Simulation summary

Q: What does CCSD(T)//ωB97X-D3(BJ) give for the gas-phase dissociative ionization e⁻ + SnEt2Cl2 → SnEt2Cl + Cl⁺ + 2 e⁻ (remark: not checked against measurements)?
A: The thermochemical threshold energy at 0 K is 16.98 eV.

Q: What does LAK on r2SCAN geometries give for GaN:As (P6₃mc) with [As] = 6.1×10²⁰ cm⁻³ (1.39% of N sites) (periodically doped with neutral impurities, r2SCAN cell parameters from before doping, excluding SOC) (remark: not checked against measurements)?
A: The shift of the valence band edge on doping (aligned at the host's cores) is 0.054 eV, the spectral weight kept by the valence band edge is 94 %, the share of the valence band edge on As is 8.8 %, the shift of the conduction band edge on doping (aligned at the host's cores) is 0.037 eV, the spectral weight kept by the conduction band edge is 98 % and the share of the conduction band edge on As is 0.4 %.